Simulation summary

At the PET-OMat-S (machine-learned potential) level, Ir substituting for Fe (8-fold site) in Fe5Si3 (P63/mcm) (1 in 20) shows a ΔE_sub of 0.62 eV.

According to DFT (r2SCAN), a neutral hydrogen interstitial (H_i) in tetragonal BaCuSi (#129) (24-atom supercell, elemental reference states) has an energy of formation of -0.37 eV.